First-principles data

Compound; System; Method; Remark; ¹⁷O quadrupolar coupling constant C_Q [MHz]; Asymmetry parameter η of the electric field gradient tensor
low-density a-InGaZnO4 (ρ = 5.24 g/cm³); "O atom (bonded to 1 In, 1 Ga and 2 Zn; 3.29 Å from the defect) at an O vacancy (charge 0; the missing O was bonded to 1 Ga and 2 Zn; nearest metals Ga at 1.4 Å, Zn at 1.6 Å, Zn at 2.4 Å, Zn at 3.2 Å and In at 3.5 Å)"; r2SCAN; "such values missed their lab check; a learned potential made the glass"; 1.53; 0.26